Computed values

r2SCAN gives Ag3SbS3 (P21/c) an electrons per atom (filled shells, Ag 4d) of 9.8, a band centre from the valence band top (filled shells, Ag 4d) of -3.51 eV, an electrons per atom (filled shells, Sb 5s) of 1.8, a band centre from the valence band top (filled shells, Sb 5s) of -8.49 eV, an electrons per atom (filled shells, Sb 5p) of 2.5 and an electrons per atom (filled shells, S 3p) of 4.8.
r2SCAN gives Co3VSe4 (R3m) a theoretical band gap of 0.88 eV.
r2SCAN predicts that Ni9S8 (Fm-3m) has a reflectance (450 nm) of 55 %, a reflectance (550 nm) of 58 %, a reflectance (633 nm) of 52 % and a reflectance (650 nm) of 52 %.
r2SCAN gives hexagonal YRh4B (P6/mmm) an electrons per atom (filled shells, Y 4d) of 1.8, a band centre from the Fermi level (filled shells, Y 4d) of -2.62 eV, an electrons per atom (filled shells, Rh 4d) of 8.2, a band centre from the Fermi level (filled shells, Rh 4d) of -2.73 eV, an electrons per atom (filled shells, B 2p) of 2.3 and a band centre from the Fermi level (filled shells, B 2p) of -4.61 eV.
r2SCAN+rVV10 predicts that orthorhombic GeSbS (Pnna) has a mean Bader basin volume (Ge) of 18.6 Å³, a mean Bader basin volume (Sb) of 33.4 Å³ and a mean Bader basin volume (S) of 34.0 Å³.
r2SCAN predicts that orthorhombic LaBiScO2 (Cmcm) has an absorption of a small sphere in water (400 to 700 nm) of 13 μm²/μm³ and an absorption of a small sphere in water (700 to 1350 nm) of 18 μm²/μm³.
r2SCAN+rVV10 predicts that triclinic C11H11CuNO7 (P-1) has an elastic constant (C24) of -4.8 GPa, an elastic constant (C25) of -0.2 GPa, an elastic constant (C26) of -18.5 GPa, an elastic constant (C34) of -5.6 GPa, an elastic constant (C35) of -4.6 GPa and an elastic constant (C36) of -3.5 GPa.
r2SCAN+U predicts that orthorhombic VPO4 (vanadium(III) phosphate) (Pnma) has a mean Bader basin volume (V) of 8.3 Å³, a mean Bader basin volume (P) of 2.7 Å³ and a mean Bader basin volume (O) of 13.7 Å³.
r2SCAN + spin-orbit coupling predicts that CsNaMoS4 (P21/m) has a valence spin splitting of 0.00 meV, a valence spin splitting coefficient α of 0.00 eV Å, a conduction spin splitting of 0.00 meV and a conduction spin splitting coefficient α of 0.00 eV Å.
r2SCAN predicts that tetragonal RhInSn (I4/mmm) has an interband ε2 (0.5 eV) of 40, an interband ε2 (0.75 eV) of 15, an interband ε2 (1 eV) of 19, an interband ε2 (1.25 eV) of 21, an interband ε2 (1.5 eV) of 17 and an interband ε2 (2 eV) of 13.
r2SCAN+rVV10 shifted to the HSE06 gap predicts that triclinic C12H8FN3 (P-1) has a refractive index at long wavelengths of 1.93, an electronic permittivity of 3.71, a refractive index at 589 nm of 2.03, a birefringence at long wavelengths of 0.692, a birefringence at 589 nm of 0.841 and a Abbe number of 10.
r2SCAN+rVV10 predicts that tetragonal Rb4NaCuO2Se (P4/mmm) has a nearest neighbours (Cu–O) of 1.79 Å, a nearest neighbours (Na–O) of 2.21 Å, a nearest neighbours (Rb–O) of 2.84 Å and a nearest neighbours (Rb–Se) of 3.49 Å.